Computed values

rev-vdW-DF2 run on reaction Rh(EtCp)(cod)* → Rh(EtCp)* + cod* on Rh(211) precovered with 1.1 (EtCp) per nm², 1.78 nm² cell, cod: 1,5-cyclooctadiene (remark: this method missed its lab check on clean surfaces' barriers; an adsorbate's ring lies on the surface, and has nearly left its metal; DFT didn't follow the whole path) finished: intrinsic activation energy of the surface step, from the adsorbed reactant = 0.15 eV
RPBE//rev-vdW-DF2 run on elementary reaction cyclo[CH(SiI₃)CHCHCHCH]_ads → cyclo[CH(SiI₂)CHCHCHCH]_ads + I_ads over Ni/Si-terminated NiSi(010) (axis setting b < a < c) finished: intrinsic activation energy of the surface step, from the adsorbed reactant = 0.63 eV, transition-state energy referenced to the vapor-phase reactant = -0.03 eV